First-principles data

r2SCAN gives Mg2ZnTe3 (Cmc21) (temperature: 300, grain: 50) a lattice thermal conductivity in its best direction at 300 K by the Boltzmann equation in r2SCAN of 11.37 W/(m K), a mean lattice thermal conductivity with one isotope of each element at 300 K by the Boltzmann equation in r2SCAN of 10.47 W/(m K), a share of the heat-carrying phonons' scattering that is by four-phonon collisions at 300 K by the Boltzmann equation in r2SCAN of 17.4 %, a free path beyond which half of the heat is carried at 300 K by the Boltzmann equation in r2SCAN of 212.7 nm, a lattice thermal conductivity along a at 300 K by the Boltzmann equation in r2SCAN of 9.20 W/(m K) and a lattice thermal conductivity along b at 300 K by the Boltzmann equation in r2SCAN of 9.84 W/(m K).